Calculated properties

| compound | space group | case | theory | remark | result |
|---|---|---|---|---|---|
| baddeleyite-type hafnium oxide | - | La_Hf-Nb_Hf, charge +1, spin 1/2, about C1 symmetry, nucleus: La with 7 O at 2.30 to 2.42 Å, part of the defect, 4.38 Å from the atom with the most spin | r2SCAN on HSE06 geometries | - | atomic spin population (Voronoi partitioning) 0.025 electrons |
| 4H-silicon carbide | - | Cl_C-N_C, 4H polytype, charge -1, spin 1/2, on the hexagonal site of C and the hexagonal site of C, about C1 symmetry, nucleus: Si with 4 C at 1.88 to 1.90 Å, 2.68 Å from the atom with the most spin | r2SCAN on HSE06 geometries | - | atomic spin population (Voronoi partitioning) 0.060 electrons |
| HfZrO4 | Pc | F on O's site next to Y on Zr's site, polar orthorhombic phase, Hf and Zr in alternate (001) planes, charge -1, spin 1/2, on the O site with 1 Hf and 2 Zr at a mean 2.11 Å, about C1 symmetry, nucleus: Zr with 7 O at 2.07 to 2.22 Å, 3.33 Å from the atom with the most spin | HSE | this charge is never the stable one | atomic spin population (Voronoi partitioning) 0.089 electrons; spin-up minus spin-down s occupation in the atom's PAW sphere 0.007 electrons; integrated d spin density inside the atomic PAW sphere 0.064 electrons |
| baddeleyite (zirconia) | - | Al_Zr-Ta_Zr, charge -1, spin 1/2, about C1 symmetry, nucleus: Zr with 7 O at 2.06 to 2.34 Å, 3.24 Å from the atom with the most spin | DD-PBE0 on HSE06 geometries | - | atomic spin population (Voronoi partitioning) 0.074 electrons |